Calculated properties

compound	symmetry	method	remark	result
Cu2GdGe2	I4/mmm	DFT-r2SCAN	metallic, and in good metals electrons carry most of the heat	ratio of bulk modulus to shear modulus 1.78; speed of longitudinal sound waves 4.76 km s⁻¹; shear-wave speed c_s 2.70 km s⁻¹; v_m 3.00 km s⁻¹; θ_D 348 K; κ_L,min 0.86 W/mK
Cd2Sn2Sb3As	C2	r²SCAN+rVV10	-	DOS at E_F 0.002 per eV per atom
ordered Ta2In0.5Ga0.5C	P-6m2	DFT-r2SCAN	-	compression modulus 199 GPa
ordered Sr0.75Ca0.25Pd2	R3m	DFT-r2SCAN	-	ε_2 at 0.5 eV excluding the intraband (Drude) term 26; ε_2 at 0.75 eV excluding the intraband (Drude) term 28; ε_2 at 1 eV excluding the intraband (Drude) term 31; ε_2 at 1.25 eV excluding the intraband (Drude) term 32; ε_2 at 1.5 eV excluding the intraband (Drude) term 29; ε_2 at 2 eV excluding the intraband (Drude) term 22
YOs4P12	Im-3	DFT-r2SCAN	-	DOS at E_F 0.26 per eV per atom
Ga4Pt2RhSr	R-3m	DFT-r2SCAN	-	small-sphere absorption in water over the 400–700 nm range 22 μm²/μm³; small-sphere absorption in water over the 700–1350 nm range 6.0 μm²/μm³
Ti2Pd3Au4	C2/m	DFT-r2SCAN	-	L* (CIELAB colour) 80; CIE 1976 a* coordinate 0.00; CIE 1976 b* coordinate -5; C*_ab 5
YbKCs2F6	Fm-3m	DFT-r2SCAN	-	average Bader charge of Cs 0.92 e; average Bader charge of K 0.89 e; average Bader charge of Yb 2.29 e; average Bader charge of F -0.84 e